Calculations on an In atom (neighbours O at 2.12, 2.17, 2.18 and 2.20 Å; H at 1.86 Å; nearest metal Zn at 3.17 Å; 1.86 Å from the defect) at an O vacancy with one H 2.0 Å away (charge -1; as H on metal; the missing O was bonded to 1 In, 1 Ga and 1 Zn; the metals nearest to the vacant site are Zn at 1.6 Å, Ga at 1.7 Å, In at 2.3 Å, Zn at 3.4 Å and In at 3.4 Å) in amorphous In-Ga-Zn oxide (In:Ga:Zn = 5:1:6) with HSE06 ΔSCF on r²SCAN geometries (remark: not checked against measurements; a learned potential made the glass; it may ionize in a larger cell; metals trap two of the electrons, and in HSE06 such forms are almost never as stable as charge +1; without the cell's charged background, about 0.2 eV higher per unit of positive charge) yield a XPS chemical shift ΔE_b of the In 3d level relative to its mean in the defect-free film of -0.05 eV.